First-principles data

Within LAK on r2SCAN geometries, BP (F-43m) with a substitutional cadmium concentration of 2.7×10²¹ cm⁻³ (6.25% of the boron sublattice) (periodic array of neutral dopants, at the undoped r2SCAN lattice, no spin-orbit coupling) (remark: not checked against measurements; its carriers are neither clearly free nor bound; the valence band edge is ill-defined) is found to have a calculated in-gap impurity band centroid above the valence band edge of 0.25 eV, a calculated offset from the valence band maximum to the bottom of the in-gap dopant band of -0.16 eV, a calculated highest energy of the in-gap dopant band relative to the VB edge of 0.78 eV, an occupied fraction of the impurity-derived gap states of 59 %, a Cd character of the in-gap impurity band of 15 % and a proportion of the impurity-induced gap states on the cadmium atom's nearest neighbours of 34 %. Within r2SCAN, the P63mc phase of ZnO incorporating 1.2×10²¹ P atoms per cm³ in place of 2.78% of its Zn atoms (periodic array of neutral dopants, at the undoped r2SCAN lattice, site symmetry m, no spin-orbit coupling) (remark: not checked against measurements; another form is close in energy, and other methods may prefer it) is found to have a calculated in-gap impurity band centroid above the valence band edge of 0.50 eV, a calculated offset from the valence band maximum to the bottom of the in-gap dopant band of 0.26 eV, a calculated highest energy of the in-gap dopant band relative to the VB edge of 0.58 eV, an occupied fraction of the impurity-derived gap states of 100 %, a P character of the in-gap impurity band of 20 % and a proportion of the impurity-induced gap states on the phosphorus atom's nearest neighbours of 55 %. Within HSE06 on r2SCAN geometries, 4H-SiC:Se (P63mc, [Se] = 3.0×10²¹ cm⁻³, 6.25% of C sites) (periodic array of neutral dopants, site beside 4 Si (hexagonal), at the undoped r2SCAN lattice, site symmetry 3m, no spin-orbit coupling) (remark: not checked against measurements; the structure may be peculiar to so small a cell; another form is close in energy, and other methods may prefer it) is found to have a calculated in-gap impurity band centroid above the valence band edge of 1.01 eV, a calculated offset from the valence band maximum to the bottom of the in-gap dopant band of 0.00 eV, a calculated highest energy of the in-gap dopant band relative to the VB edge of 1.64 eV, an occupied fraction of the impurity-derived gap states of 100 %, a Se character of the in-gap impurity band of 10 % and a proportion of the impurity-induced gap states on the selenium atom's nearest neighbours of 37 %. 3C-SiC (space group F-43m) doped with 1.5×10²¹ cm⁻³ Mg occupying 3.12% of the C sites (periodic array of neutral dopants, at the undoped r2SCAN lattice, site symmetry 3m, no spin-orbit coupling) was studied in LAK on r2SCAN geometries (remark: not checked against measurements; another form is close in energy, and other methods may prefer it), where its calculated in-gap impurity band centroid above the valence band edge equals 1.53 eV, its calculated offset from the valence band maximum to the bottom of the in-gap dopant band equals 1.29 eV, its calculated highest energy of the in-gap dopant band relative to the VB edge equals 1.75 eV, its occupied fraction of the impurity-derived gap states equals 100 %, its Mg character of the in-gap impurity band equals 4 % and its proportion of the impurity-induced gap states on the magnesium atom's nearest neighbours equals 41 %. Within LAK on r2SCAN geometries, Te-doped In2O3 (Ia-3, 9.5×10²⁰ cm⁻³, 3.12% of In sites substituted) (periodic array of neutral dopants, site beside 6 O, at the undoped r2SCAN lattice, site symmetry 3, no spin-orbit coupling) (remark: not checked against measurements; another form is close in energy, and other methods may prefer it) is found to have a calculated in-gap impurity band centroid above the valence band edge of 1.11 eV, a calculated offset from the valence band maximum to the bottom of the in-gap dopant band of 0.86 eV, a calculated highest energy of the in-gap dopant band relative to the VB edge of 1.16 eV, an occupied fraction of the impurity-derived gap states of 100 %, a Te character of the in-gap impurity band of 24 % and a proportion of the impurity-induced gap states on the tellurium atom's nearest neighbours of 57 %.